Computed values

We ran r2SCAN+rVV10 on the band of the bend of OH bonded to Si (mixed with the Si-O stretch of OH bonded to Si; one mode per cell) at the reacting site before the step O-HfCl3* + H2Se → O-HfCl2(SeH)* + HCl (earlier: HfCl4 binds at O-H and loses Cl as HCl) on α-cristobalite SiO2(101) with 4.9 single silanols per nm² (1.6 nm² cell) and found that its share of the named motion in the band is 57 %.